Relaxed structures from a DFT study of interstitial H in amorphous InGaZnO4 of low density (5.24 g/cm³)

They can include metastable forms and reference structures, such as a clean host or a free molecule. Learned potentials proposed many of the starting structures, and made any amorphous part.

A periodic cell (24 Ga, 1 H, 24 In, 96 O and 24 Zn atoms, charge +1), relaxed in r2SCAN:
169
Lattice="13.3354 0 0 0 13.3354 0 0 0 13.3354" pbc="T T T"
O 13.173 5.05 0.049
Ga 11.068 1.242 0.11
O 6.222 8.875 0.151
O 9.308 1.838 0.366
In 12.904 9.757 0.374
O 4.477 3.321 0.5
Zn 7.414 7.285 0.526
O 4.39 11.205 0.508
O 6.637 0.522 0.57
Ga 5.53 4.863 0.639
In 1.07 6.593 0.562
Ga 8.887 3.609 0.68
O 3.094 6.897 0.661
Zn 4.982 12.94 0.735
Zn 0.051 3.404 0.922
O 10.914 9.945 0.935
Zn 5.873 2.194 1.224
O 7.078 3.829 1.151
Ga 1.97 0.885 1.255
O 1.719 2.683 1.446
O 8.757 12.38 1.46
O 11.558 0.2 1.594
O 0.064 8.125 1.59
O 3.681 0.545 1.806
In 5.656 10.025 1.753
In 10.662 11.679 1.955
In 3.295 3.764 2.235
O 12.065 2.85 2.259
O 4.853 5.256 2.344
O 7.769 6.68 2.314
O 9.402 4.184 2.369
O 4.081 8.864 2.443
O 13.129 10.725 2.45
O 0.814 0.284 2.622
O 1.859 5.388 2.621
In 7.447 0.034 2.676
Ga 12.514 1.174 2.844
In 3.589 6.846 2.787
Zn 7.566 4.844 2.939
O 5.88 11.89 2.932
O 5.965 1.47 3.17
Ga 10.997 4.08 3.202
Ga 13.311 8.987 3.225
O 7.074 9.387 3.231
Ga 0.899 11.909 3.34
O 12.229 5.465 3.417
O 2.701 11.512 3.381
Ga 3.13 9.759 3.727
In 4.222 13.046 3.742
Ga 7.692 7.735 3.801
Ga 0.613 4.895 3.888
O 10.4 11.361 3.981
O 1.603 8.815 4.059
O 3.898 3.136 4.177
O 11.946 0.991 4.549
O 0.675 3.154 4.504
O 12.13 8.535 4.525
Ga 5.683 2.707 4.553
O 6.801 4.138 4.58
O 8.192 0.276 4.688
Zn 10.522 9.593 4.806
In 6.527 10.629 4.779
O 10.79 3.589 4.945
O 3.506 6.951 4.894
O 9.172 8.153 4.872
Zn 12.102 6.625 4.986
O 6.583 6.883 5.025
O 4.435 9.872 5.002
O 2.921 0.463 5.135
O 0.318 11.876 5.093
Ga 9.532 12.402 5.223
In 2.41 2.406 5.407
O 0.635 5.847 5.506
Zn 12.354 2.663 5.552
Zn 1.793 7.51 5.584
O 5.5 12.311 5.679
Ga 12.462 13.102 5.788
O 8.232 11.294 5.881
In 5.012 7.85 6.05
Ga 6.867 0.184 6.1
O 5.825 1.744 6.133
Ga 6.893 5.283 6.101
O 8.741 5.522 6.229
Zn 1.797 12.678 6.195
Zn 9.733 3.904 6.409
Ga 9.483 7.156 6.416
O 10.811 12.752 6.522
O 11.278 6.821 6.748
O 6.388 9.523 6.661
O 0.365 0.507 6.941
O 10.506 9.783 6.869
Zn 0.672 4.56 7.036
In 4.496 10.722 6.97
O 0.951 8.314 7.14
O 1.908 3.048 7.267
O 12.544 3.079 7.429
In 8.339 9.905 7.421
O 6.99 3.989 7.512
O 5.745 6.312 7.487
In 12.201 8.586 7.468
O 3.782 8.782 7.501
O 2.585 11.593 7.529
O 7.5 0.171 7.833
Zn 11.192 11.393 7.827
O 8.684 7.916 7.899
Zn 1.45 10.091 8.013
Ga 0.787 1.799 8.217
O 9.678 3.197 8.161
In 5.866 2.254 8.265
O 12.856 10.438 8.342
O 0.704 5.433 8.706
Zn 4.409 5.398 8.692
O 4.428 3.579 8.949
In 7.135 7.033 8.908
Ga 11.552 2.788 9.018
Ga 8.188 4.055 8.954
In 1.546 7.261 8.958
O 4.774 11.038 9.031
In 8.829 1.168 9.1
O 2.247 1.071 9.167
Zn 12.212 5.724 9.192
O 5.105 0.52 9.255
O 7.971 10.762 9.278
In 3.338 12.704 9.261
O 10.795 1.146 9.425
O 12.582 7.641 9.396
O 3.491 6.774 9.542
In 4.206 8.809 9.566
In 6.439 12.28 9.61
O 7.439 2.552 9.73
O 1.99 9.213 9.713
O 10.798 11.641 9.707
O 13.191 2.08 9.811
Zn 3.065 2.687 9.829
O 8.243 5.615 9.903
O 11.364 4.305 10.051
O 6.21 8.363 10.124
Zn 12.495 10.667 10.275
Ga 9.187 11.512 10.468
Zn 11.699 0.001 10.643
O 8.197 13.129 10.701
O 0.004 12.334 10.794
Ga 12.369 7.785 11.24
O 3.048 12.018 11.247
O 2.201 3.028 11.495
O 6.022 11.283 11.487
Zn 0.598 1.916 11.596
Zn 9.177 6.216 11.559
O 11.136 6.553 11.638
Zn 1.897 9.145 11.669
O 3.882 9.11 11.736
In 7.134 9.464 11.65
O 11.834 9.493 11.72
Ga 4.317 10.907 12.048
Ga 1.349 12.229 12.011
In 11.583 4.531 12.129
O 0.669 7.701 12.094
O 8.806 10.746 12.075
H 2.793 3.083 12.259
O 10.585 13.226 12.288
O 8.603 7.936 12.353
O 12.277 2.475 12.731
O 9.552 4.595 12.651
Zn 9.992 9.308 12.715
O 1.215 10.584 12.826
O 1.292 0.481 12.927
O 5.946 6.256 12.947
In 8.482 13.27 12.863
Zn 4.553 7.667 12.974

A periodic cell (24 Ga, 24 In, 96 O and 24 Zn atoms), relaxed in r2SCAN:
168
Lattice="13.3354 0 0 0 13.3354 0 0 0 13.3354" pbc="T T T"
Ga 11.125 1.218 0.116
O 13.105 5.072 0.135
O 6.27 8.852 0.173
O 9.357 1.801 0.366
In 12.968 9.66 0.352
Zn 7.459 7.262 0.545
O 4.446 11.185 0.537
O 6.718 0.472 0.638
O 4.58 3.266 0.586
Ga 8.934 3.576 0.641
In 1.095 6.551 0.589
Ga 5.596 4.824 0.675
O 3.112 6.925 0.662
Zn 5.043 12.92 0.749
Zn 0.196 3.354 0.767
O 10.99 9.912 0.945
Ga 2.043 0.887 1.242
O 7.145 3.792 1.179
Zn 5.954 2.146 1.298
O 8.861 12.349 1.523
O 11.644 0.196 1.601
O 1.741 2.653 1.586
O 0.131 8.101 1.655
O 3.751 0.531 1.816
In 5.702 9.994 1.78
In 10.798 11.657 1.98
O 12.15 2.847 2.181
In 3.348 3.754 2.236
O 9.483 4.213 2.289
O 7.802 6.645 2.336
O 4.885 5.266 2.356
O 4.113 8.866 2.474
O 13.178 10.73 2.454
O 0.901 0.275 2.641
O 1.906 5.397 2.607
In 7.519 13.309 2.73
Ga 12.617 1.201 2.824
In 3.619 6.849 2.783
Zn 7.675 4.791 2.95
O 5.938 11.849 2.973
Ga 11.071 4.065 3.125
O 6.019 1.409 3.252
Ga 0.013 9.007 3.258
O 7.098 9.332 3.27
Ga 0.96 11.903 3.344
O 12.256 5.483 3.395
O 2.766 11.511 3.417
Ga 0.636 4.915 3.849
Ga 7.742 7.691 3.829
Ga 3.181 9.756 3.771
In 4.288 13.049 3.752
O 10.529 11.363 4.007
O 1.636 8.85 4.109
O 3.952 3.127 4.206
O 12.055 0.986 4.54
O 0.676 3.17 4.458
Ga 5.731 2.685 4.608
O 6.866 4.112 4.591
O 12.161 8.556 4.553
O 8.222 0.198 4.758
O 10.747 3.546 4.833
In 6.58 10.604 4.814
O 3.556 6.967 4.897
O 9.251 8.061 4.877
Zn 10.523 9.586 4.851
Zn 12.118 6.642 4.959
O 4.489 9.863 5.045
O 6.665 6.856 5.101
O 0.394 11.87 5.108
O 3.007 0.465 5.172
Ga 9.597 12.359 5.248
In 2.389 2.392 5.344
Zn 12.35 2.69 5.485
O 0.661 5.86 5.471
Zn 1.829 7.499 5.587
O 5.576 12.289 5.731
O 8.406 11.071 5.769
Ga 12.534 13.098 5.792
Ga 6.967 5.241 6.124
In 5.053 7.849 6.083
Ga 6.903 0.189 6.187
O 5.887 1.748 6.216
Zn 1.868 12.658 6.195
O 8.806 5.448 6.42
Zn 10.102 3.988 6.53
Ga 9.518 7.113 6.457
O 10.887 12.74 6.531
O 11.326 6.801 6.745
O 6.43 9.533 6.729
O 10.571 9.755 6.918
O 0.431 0.503 6.968
Zn 0.572 4.55 6.994
In 4.545 10.725 7.017
O 1.002 8.315 7.147
O 1.77 3.004 7.181
O 12.147 3.465 7.272
O 5.747 6.372 7.539
In 12.257 8.561 7.485
O 3.802 8.787 7.528
In 8.399 9.899 7.471
O 6.819 4.038 7.577
O 2.638 11.618 7.58
Zn 11.261 11.381 7.839
O 7.709 13.243 7.815
O 8.733 7.909 7.929
Zn 1.507 10.092 8.041
O 9.584 3.135 8.185
Ga 1.033 1.677 8.287
In 5.698 2.314 8.347
O 12.914 10.422 8.368
O 0.797 5.415 8.657
Zn 4.458 5.423 8.709
Ga 8.124 4.032 8.925
In 7.17 7.043 8.93
In 1.609 7.25 8.942
Ga 11.543 2.78 8.96
O 5.224 0.42 9.121
In 8.799 1.165 9.091
O 4.273 3.616 9.055
O 4.81 10.998 9.089
Zn 12.316 5.656 9.183
O 2.437 1.168 9.336
In 3.409 12.726 9.322
O 12.659 7.591 9.405
O 8.043 10.657 9.377
O 10.766 1.173 9.479
O 13.184 2.047 9.62
O 3.526 6.779 9.605
In 4.245 8.803 9.596
In 6.522 12.205 9.611
O 7.355 2.518 9.699
O 2.02 9.199 9.739
O 10.847 11.647 9.712
O 8.225 5.579 9.909
O 11.416 4.278 10.044
Zn 2.947 3.063 10.237
O 6.239 8.341 10.178
Zn 12.549 10.688 10.297
Ga 9.258 11.511 10.512
Zn 11.727 0.017 10.635
O 8.237 13.106 10.724
O 0.055 12.369 10.777
Ga 12.373 7.78 11.229
O 3.093 12.016 11.289
Zn 0.592 2.015 11.484
Zn 9.192 6.196 11.539
O 6.065 11.274 11.52
O 11.148 6.541 11.626
O 1.899 3.307 11.669
Zn 1.93 9.139 11.686
In 7.187 9.462 11.671
O 11.83 9.492 11.688
O 3.912 9.098 11.768
Ga 1.376 12.255 12.031
In 11.608 4.518 12.119
O 8.849 10.768 12.134
Ga 4.356 10.891 12.076
O 0.619 7.785 12.206
O 10.646 13.178 12.31
O 8.646 7.927 12.366
O 9.559 4.556 12.593
O 12.28 2.457 12.676
Zn 10.031 9.304 12.741
O 1.228 10.592 12.813
In 8.553 13.201 12.907
O 1.31 0.483 12.956
O 5.994 6.223 12.977
Zn 4.599 7.631 12.974
